We ran HISS on a (100)-cut slab of CaNi2Ga2 (roughly 8 Å in thickness, outermost Ca sites occupied by Sr) and found that its calculated VBM–CBM gap is 0.00 eV.
When Sc2ZrAl6 (#191) is calculated with PET-MAD-S 1.6 (machine-learned potential), the volume per atom is 18.0 Å^3/atom.
When Zn substituting for Al (next to 6 Al and 6 Co) in Co2NiAl (R3m) (25% Zn) is calculated with r2SCAN, the electronic density of states near the Fermi level (within about 0.4 eV) is 0.771 states/eV per atom, the spin polarization P close to the Fermi level is -51.77 %, the total magnetic moment per cell is 15.31 Bohr magnetons and the maximum atom-resolved spin moment is 1.961 Bohr magnetons.
We ran PBEsol on the (101) RhIn2 surface (#140) (slab thickness = 6.4 Å) (remark: doubtful: the cells may differ in a second way, such as a distortion that only some of them made, so their differences needn't come from the stated change) and found that its surface energy is 1.02 J m⁻².
When a niobium atom occupying a scandium lattice site (14-fold site) in Sc3VRu4 (#123) (1/12 substitution) is calculated with HSE06 (remark: doubtful), the energy of substitution is -0.27 eV.
When Ba substituting for Rb in RbLaMo2O8 (P4/nnc) (1 in 4) is calculated with GAM, the energy of substitution is -0.62 eV.
When La2Pd2Zn (#12) is calculated with PBEsol, the unit-cell parameter a is 7.259 Å, the length of lattice vector b is 8.561 Å, the c-axis length is 4.530 Å, the mass density is 8.385 g/cc, the mean nearest-neighbour (NN) spacing is 2.802 Å and the mean Pd–neighbor distance (10 nearest neighbors) is 2.959 Å.
We ran r2SCAN on TiCo (#123) and found that its electronic density of states near the Fermi level (within about 0.4 eV) is 0.640 states/eV per atom, its spin polarization P close to the Fermi level is 64.48 % and its maximum atom-resolved spin moment is 1.389 Bohr magnetons.
We ran r2SCAN on the (001) ZrIr4Sn6 surface (#121) (slab thickness = 14.4 Å) and found that its work function φ is 4.72 eV.
When Si substituting for Ge in TiCu2Ge (P4/mmm) (12.5% Si) is calculated with HSE06, the electronic density of states near the Fermi level (within about 0.4 eV) is 0.305 states/eV per atom.
When IrIn3 (#63) is calculated with PBEsol, the frequency of the lowest Γ-point optical mode (negative values denote imaginary frequencies) is 56.97 1/cm.
We ran HSE06 on Nb substituting for V in Mg3V2O8 (R-3m) (1 in 4) (remark: doubtful: it includes the strain energy of another functional's geometry) and found that its energy of substitution is -0.76 eV.
We ran GLLB-SC on Ca3Bi3As2PSe2S (#1) and found that its harmonic mean of the directional hole effective masses is 0.512 m0.
When Ba2NiPtO6 (P3m1) is calculated with PBEsol (remark: doubtful), the harmonic mean of the directional hole effective masses is 2.358 m0.
When the (010) ordered GaP0.4Sb0.6 surface (#44) (slab thickness = 10.3 Å) is calculated with PBEsol, the conduction band minimum below the vacuum level is 4.34 eV.
We ran r2SCAN on the (010) CoPdAu2Sn4 surface (#12) (slab thickness = 6.2 Å) and found that its mean nearest-neighbour (NN) spacing is 2.596 Å, its film thickness measured between the outermost atomic centers is 4.185 Å and its minimum atomic pair distance r_min is 2.501 Å.
We ran r²SCAN+rVV10 on the (100) VBiO3 surface (#62) (slab thickness = 11.2 Å) and found that its E_vac − E_VBM is 3.91 eV.
We ran HSE06 on Lu5ScIrO12 (P1) and found that its B_0 is 163 GPa.
We ran PBEsol+D3 on the (110) ordered MgS0.5Se0.5 surface (#122) (slab thickness = 6.1 Å) (remark: doubtful: it includes the strain energy of another functional's geometry) and found that its surface energy is 0.79 J m⁻².
When Zn substituting for Pt in Pt2Al3 (P-3m1) (8.33% Zn) is calculated with r2SCAN, the electronic density of states near the Fermi level (within about 0.4 eV) is 0.174 states/eV per atom.
When a barium atom occupying a strontium lattice site (20-fold site) in Sr3Pd7In2 (#166) (1/12 substitution) is calculated with HSE06, the electronic density of states near the Fermi level (within about 0.4 eV) is 0.355 states/eV per atom.
When a neutral titanium vacancy defect (8-fold site) in Ti5In3 (#193) (32-site supercell, μ_In at the In-rich limit) is calculated with r²SCAN+SOC, the formation energy E_f is 1.49 eV.
When SrCaZnN2 (#107) is calculated with HISS (remark: doubtful), the harmonic mean of the directional hole effective masses is 0.805 m0.
When a neutral silicon-on-gold antisite (site 1 of 3) in La2Au4Al3Si (#115) (vs. pure elements, 30 atoms/cell) is calculated with HSE06 (remark: doubtful: it includes the strain energy of another functional's geometry), the formation energy E_f is 0.40 eV.
When a (100)-cut slab of Mn2Ga5 (~9 Å thick) is calculated with PBEsol, the work function φ is 4.23 eV.
When PuCoC2 (#38) is calculated with HSEsol, the calculated VBM–CBM gap is 0.00 eV.
We ran LDA on a nitrogen atom occupying a sulfur lattice site (site 2 of 2) in Ca2Y3S6 (#12) (1/18 substitution) (remark: doubtful: it includes the strain energy of another functional's geometry) and found that its energy of substitution is 1.39 eV.
We ran HISS+SOC on the (010) CaLaAgTe3 surface (#11) (slab thickness = 4.3 Å) and found that its calculated minimum direct band gap is 2.697 eV.
We ran HSE06 on Pd5Au2Zn2 (#12) and found that its electronic density of states near the Fermi level (within about 0.2 eV) is 0.269 states/eV per atom.
We ran SevenNet-0 (machine-learned potential) on Mn4Fe8CoNi (#5) and found that its heat of formation is 0.00 eV per atom.
When the (11-20) surface of cesium hexafluoroplatinate(IV) (#164) (slab thickness = 9.3 Å) is calculated with HSE06, the surface energy is 0.28 J m⁻².
When a magnesium atom occupying a tin lattice site in cubic tin dioxide (#205) (1/16 substitution) is calculated with PBEsol, the total magnetic moment per cell is 2 Bohr magnetons and the maximum atom-resolved spin moment is 0.178 Bohr magnetons.